DFT-r2SCAN run on a-InGaZnO₄ at a low density of 5.53 g/cm³, O atom (bonded to 3 Ga; 2.98 Å from the defect) at an O vacancy (charge 0; the missing O was bonded to 1 In, 1 Ga and 2 Zn; nearest metals Ga at 1.6 Å, Zn at 1.8 Å, In at 2.2 Å, Zn at 2.6 Å and Ga at 3.5 Å) (remark: such values missed their lab check; a learned potential made the glass) finished: ¹⁷O C_Q = 5.22 MHz, EFG asymmetry parameter η = 0.28
RPBE on rescaled r²SCAN geometries run on molybdenum in Im3̄m, cubic, free-standing (110) nanofilm (thickness 0.67 nm), thickness: 3 atomic layers, top-side adsorbate: ordered N at 7.1 atoms/nm², temperature: 300 K, transport direction: [11̄1̄] (remark: not checked against measurements) finished: ballistic conductance normalised to width = 8.40 G₀/nm, ballistic conductance per unit area = 0.966 ×10¹⁵ S/m², per-area ballistic conductance ratio (G/A)/(G/A)_bulk = 0.791, CRTA conductivity divided by the bulk value at identical τ = 0.492, fraction of the adsorbate-free film's ballistic conductance along the same lattice direction = 0.614
DFT-PBEsol run on polar orthorhombic (Pca21) Hf0.5Zr0.5O2 with Ce on 9.38% of the cation sites, stress-free, one quasi-random Zr15Hf14Ce3O64 cell, single domain, axis 1 the long one and 3 along the polarization as counted from fluorite (remark: not checked against measurements) finished: stiffness coefficient C11 = 357 GPa, stiffness coefficient C22 = 377 GPa, stiffness coefficient C33 = 369 GPa, stiffness coefficient C23 = 133 GPa, stiffness coefficient C13 = 119 GPa, stiffness coefficient C12 = 147 GPa
transition-state theory on r²SCAN+rVV10 run on amorphous SiO₂ with 4.1 OH/nm², reaction O-[C4H12NSi]* + TiCl4 → O-TiCl3* + [C4H12NSi]Cl at a full inhibitor layer of bis(dimethylamino)dimethylsilane (bound by SiMe2(NMe2)2 + H* → SiC4H12N* + C2H7N; 2.1 per nm²), less one molecule per cell,, cell footprint 1.45 nm², gas pressure set to 10 Pa (remark: not checked against measurements; one patch of a glass that a learned potential made; the reference layer relaxed to a lower form; the slab has a lower form; with estimated vibrations) finished: log10 of the net turnover frequency in s⁻¹ at 150 °C, neglecting competing reactions = -15.1, log10 of the net turnover frequency in s⁻¹ at 250 °C, neglecting competing reactions = -12.2, log10 of the net turnover frequency in s⁻¹ at 350 °C, neglecting competing reactions = -10.3
rev-vdW-DF2 run on Zn in place of one Ir atom 2.2 Å below the Ir(111) surface (remark: this method missed its lab check on pure metals) finished: substitution energy of Zn for Ir relative to bulk Zn and bulk Ir = -0.20 eV, segregation energy relative to the equivalent site 4.4 Å below the surface (negative if this site is favored) = -0.39 eV
r²SCAN+rVV10 run on polar orthorhombic (Pca21) HfO2, (011) film at 0% biaxial strain, uniform polarization reversal through the tetragonal structure finished: mean anion displacement relative to the cations = 0.572 Å, mean effective charge of an anion over its switching displacement = -1.95 e
DD-r²SCAN run on monoclinic ZrO2 in P21/c, Re on Zr's site, in its lowest form at each charge (remark: the supercell may bias an open shell's anisotropy; not checked against measurements) finished: dΔE_f/dε for (001) in-plane biaxial strain (positive in tension), q = +2, εF = 0 at the VBM = 170 meV/%, first derivative of the defect formation energy with respect to tensile strain, [100] uniaxial stress, q = +2, Fermi level pinned at the top of the valence band = 106 meV/%
DFT-r2SCAN run on a-In-Ga-Zn-O (In:Ga:Zn = 1:3:6) containing an O_i defect, site that forms a peroxide in charge state 0, with one O bonded to Ga at 1.92 Å and Zn at 2.23 Å and the other to Ga at 1.92 and 1.94 Å (remark: a learned potential made the glass; not checked against measurements, and a related check on crystals missed; a single hole may be bound too weakly; one site in one model; a lower form of another sort isn't counted) finished: U_eff = -0.79 eV
DD-RSH-CAM run on cristobalite-like germanium diselenide in I4̄2d, tetragonal, fluorine interstitial defect (Fᵢ) (remark: a lower state may be missing; this method missed its lab check) finished: (+/-) CTL above the VBM = 1.28 eV, (+/-) CTL below the CBM = 1.60 eV
r²SCAN+rVV10 run on H-passivated Si₀.₅Ge₀.₅(001)-2×1, except at the reaction site, reaction SiH2Cl2(g) → SiH2Cl* + Cl* (dissociative adsorption) at the two atoms of one dimer (bare Si and bare Si), lateral cell area of 2.46 nm² (remark: not checked against measurements; one random arrangement of the alloy) finished: precursor-state adsorption energy before reaction (negative = bound) = -0.39 eV, reaction energy from separated reactants to product = -2.36 eV
r²SCAN+rVV10 run on Gd,Si-codoped polar orthorhombic (Pca2_1) ZrO₂ with Gd on 6.25% and Si on 3.12% of the cation sites and compensating vacancies on 1.56% of the O sites, fully relaxed, one Zr₂₉Gd₂SiO₆₃ special quasirandom structure (SQS), single-domain, x_1 along the long axis and x_3 along P, with P referenced to fluorite (remark: not checked against measurements) finished: stiffness coefficient C44 = 69 GPa, stiffness coefficient C55 = 63 GPa, stiffness coefficient C66 = 100 GPa
HISS run on sapphire (aluminum oxide), aluminum-site palladium (PdAl), spin state with total moment 0 μB for defect charge +1 and 1 μB for defect charge 0 (remark: such values missed their lab check) finished: vertical photoluminescence energy for electron capture at charge +1 = 4.63 eV, vertical optical transition energy for electron ionization at q = 0 = 7.58 eV, Eem for hole capture at q = 0 (vertical, if radiative) = 1.87 eV, vertical photoionisation energy for hole release from charge state +1 = 4.82 eV
DFT-r2SCAN run on amorphous In-Zn oxide (In:Zn = 1:1), Zn atom (bonded to 4 O; 2.95 Å from the defect) at an O vacancy holding two H (charge 0; as two H on metals; the missing O was bonded to 3 In and 1 Zn; nearest metals Zn at 1.9 Å, In at 2.1 Å, In at 2.2 Å, In at 2.7 Å and Zn at 3.2 Å) (remark: not checked against measurements; a learned potential made the glass; with the core hole its sign may differ) finished: initial-state ΔBE(Zn 1s) vs. the Zn mean in the defect-free film = -0.33 eV, Zn 1s binding energy shift without final-state effects, relative to the same atom in the absence of the defect = -0.07 eV
ωB97M-V//ωB97X-D3(BJ) run on gas-phase dissociative ionization e⁻ + Si(NMe2)3(OiPr) → Si(NMe2)3⁺ + OiPr + 2 e⁻ (remark: not checked against measurements) finished: thermochemical onset at 0 K = 10.13 eV
rev-vdW-DF2 run on reaction Al(C2H5)* + H* → Al* + C2H6* on Al-terminated θ-CuAl2(001) (remark: this method missed its lab check; a lower minimum lies just before the saddle) finished: energy barrier measured from the isolated adsorbed reactants = 1.33 eV
DFT-r2SCAN run on fluorite CoSi2(110) with one adsorbed Cl atom per cell, 120 Å² surface cell (remark: the bare face reconstructs in this cell) finished: average Co-Cl bonding distance, added atoms to substrate atoms = 2.37 Å, average Si-Cl bonding distance, added atoms to substrate atoms = 2.20 Å
r²SCAN-D4//ωB97X-D3(BJ) run on the gas-phase reaction Ru(chd)(CO)2 + Si(OH)(OSiH3)3 → RuH(OSi(OSiH3)3)(chd)(CO)2, second reactant: a molecular model of a lone silanol; surface modeled: silica; chd: 1,3-cyclohexadiene (remark: not checked against measurements; the path may end in a higher isomer of the product) finished: H(products) − H(reactants) at 298 K = -42.7 kJ mol⁻¹
B2GP-PLYP-D3(BJ)//ωB97X-D3(BJ) run on dissociation of gaseous SiH(NH₂)₃ into SiH(NH₂)₂ and NH₂ (remark: not checked against measurements) finished: ΔE_diss(0 K) = 4.68 eV
optB88-vdW//r²SCAN+rVV10 run on non-crystalline Si₃N₄ with 4.3 surface NH₂ and 4.3 surface NH per square nanometer, reaction N-H* + Ru(EtCp)(dmpd) → N-Ru(dmpd)* + EtCpH (Ru(EtCp)(dmpd) = (2,4-dimethylpentadienyl)(ethylcyclopentadienyl)ruthenium) at a full inhibitor layer of butanal (bound by butanal → C4H8O*; 0.9 per nm²), slab cell with a surface area of 1.16 nm² (remark: not checked against measurements; crowded by its periodic images; its edge-sharing tetrahedra may be unusually reactive; one patch of a glass that a learned potential made; the slab has a lower form) finished: energy barrier with respect to the adsorbed state = 2.03 eV
CCSD(T)//PBE0-D3(BJ) run on gas-phase reaction InCl2(NiPr2) → InHCl2 + iPrN=CMe2 (remark: not checked against measurements) finished: molar enthalpy of reaction, Δ_rH_m, at 298 K = 81.1 kJ mol⁻¹
r²SCAN+rVV10 run on Ba-doped rock-salt MgO (4 Ba replacing Mg in 16 formula units), one SQS supercell relaxed to zero stress, P1 symmetry (remark: not checked against measurements; the rock-salt cell is probably only metastable; the rock-salt cell is partly reconstructed) finished: O contribution to the valence band maximum = 0.90, Ba contribution to the valence band maximum = 0.08, O character of the CBM = 0.46, Mg character of the CBM = 0.35, Ba character of the CBM = 0.19
ωB97M-V//ωB97X-D3(BJ) run on gas-phase dissociation ZnEtI → ZnEt + I (remark: not checked against measurements) finished: ΔE_diss(0 K) = 3.38 eV
DFT-r2SCAN run on amorphous ternary oxide containing indium and gallium in a mole ratio of 3 to 1, In atom (bonded to 5 O; to 6 O without the defect; 2.41 Å from the defect) at an O vacancy (charge +2; the missing O was bonded to 3 In and 1 Ga; nearest metals In at 2.4 Å, In at 2.4 Å, In at 2.7 Å, Ga at 3.0 Å and Ga at 3.5 Å) (remark: such values missed their lab check, which had only other elements; a learned potential made the glass; includes a lasting rearrangement of the glass) finished: ¹¹⁵In nuclear quadrupole coupling constant (C_Q) = -243 MHz, EFG asymmetry parameter η = 0.65
harmonic transition-state theory on rev-vdW-DF2 run on conversion of adsorbed CH₂ and adsorbed oxygen into adsorbed CH and adsorbed OH on Ru(101̄5) (remark: this method missed its lab check on barriers) finished: 200 °C forward rate constant per site at unit coverages, log10(k/s⁻¹) = -0.1, 300 °C forward rate constant per site at unit coverages, log10(k/s⁻¹) = 2.3, 400 °C forward rate constant per site at unit coverages, log10(k/s⁻¹) = 3.9, log10 of the reverse rate constant in s⁻¹ at 300 °C, per site at unit coverages = 0.5